{"formula": "(100) Rh2TaZn surface", "sg": "I4/mmm", "case": "6.1 Å film", "xc": "HISS+SOC", "calculated band gap [eV]": 0.00}
{"formula": "Cs2BiF6", "sg": "Fm-3m", "case": "(111) surface, 10.7 Å film", "xc": "HSEsol", "remark": "doubtful: it includes the strain energy of another functional's geometry", "surface energy [J/m2]": 0.05}